Calculated properties

Within PBEsol on HSE06 geometries, a Mo_{i} center in GaN (charge +1, spin 1/2, about C3v symmetry, nucleus: Ga with 4 N at 1.93 to 1.96 Å, 3.85 Å from the atom with the most spin, mean of 3 alike) (remark: the isotropic part lacks core polarization) is found to have a gallium-69 contact hyperfine constant of 25.6 MHz and an axial hyperfine coupling constant b of ⁶⁹Ga (with A∥ = a + 2b) of 1.15 MHz.